DFT results

HISS run on V_O–2H complex in amorphous InGaZnO4 (quench rate 270 K/ps) (remark: a learned potential made the glass; not checked against measurements) finished: σ(ΔE) over sites per H for vacancy filling from H2(g), q_empty = 0, q_filled = 0, EF = E_CBM = 0.28 eV, σ(ΔE) over sites per H for vacancy filling from H2(g), q_empty = +2, q_filled = 0, EF = E_CBM = 0.47 eV